When Ra2LaNbO6 (space group C2/m) is calculated with r2SCANh, the computed least direct gap is 4.40 eV, the density is 7.78 g/cm³ and the energy above competing phases is -30 meV/atom. We ran HSE06 on MgTe2 (space group P21/c) and found that its computed least direct gap is 1.92 eV. When lanthanum lutetium sulfide (LaLuS$_{3}$) (space group Pnma) is calculated with HSE06, the computed least direct gap is 1.34 eV. We ran HSE06 on Si(O2)2 (space group I41/amd) and found that its computed least direct gap is 4.69 eV. When Li$_{2}$BeP$_{4}$O$_{12}$ (space group P-4) is calculated with HSE06, the computed least direct gap is 7.83 eV, the density is 2.54 g/cm³ and the energy above competing phases is 53 meV/atom. When Tl$_{3}$BS$_{3}$ (space group C2/c) is calculated with HSE06, the computed least direct gap is 2.30 eV. We ran HSE06 on strontium magnesium chromium nitride (SrMg$_{2}$CrN$_{4}$) (space group I-42m) and found that its computed least direct gap is 2.18 eV. When RbPbSbF$_{6}$ (space group Imm2) is calculated with HSE06, the computed least direct gap is 5.52 eV.